formula	space group	system	experimental value	theory	remark	result
Ti₂Fe₃Pt₃	Pmmm	(112) surface plane	-	r²SCAN	-	work function 4.76 eV
Mn₇GeN₂	P4/mmm	-	-	r²SCAN	-	shear modulus 65 GPa; Young's modulus E 163 GPa
fluorite-type PtAl₂	Fm3̄m	(111) surface plane	-	r²SCAN	-	work function 4.19 eV
ordered In₁.₅Ga₀.₅O₃	R3̄	-	-	r²SCAN	-	high-frequency dielectric constant ε∞ (r2SCAN) 4.21
Mn₂₄Fe₅	Fmm2	-	-	r²SCAN	the magnetic order is undecided	maximum local moment m_max 3.49 μ_B; magnetisation μ0M 0.00 T; absolute DOS spin polarization at EF 0.00 %
wolframite InTaO₄	P2/c	-	-	HSE06	-	calculated energy gap 5.34 eV
As₂TeS₂	C2/m	-	-	r2SCAN+rVV10	-	net magnetic moment μ 0.00 μB/atom
Ta3Nb2B6	Cmmm	-	-	r²SCAN	-	formation energy from the elements -0.85 eV per atom
alpha-Sn	Fd-3m	-	Sn (I41/amd): Young's modulus 53.94 GPa (polycrystal, 298 K); Sn (tetragonal, I41/amd): shear modulus 18.4 GPa	r²SCAN	-	shear modulus 25 GPa; Young's modulus E 63 GPa
Zn2Si2As3P	C2	-	-	an optimally tuned hybrid with spin-orbit coupling	-	calculated energy gap 1.84 eV
LaSnBi	Cmcm	-	-	rev-vdW-DF2	-	volume 30.9 Å³ per atom
MgFeGaO₄	Imma	(121) surface plane	-	r2SCAN+U	may be polar	surface energy per unit area 1.58 J/m²